First-principles data

Compound  Space group  Method  Remark  Polycrystalline shear wave velocity [km/s]  θD from the mean sound velocity [K]
Ca₃HgO  #221  LDA  doubtful  2.595  310.0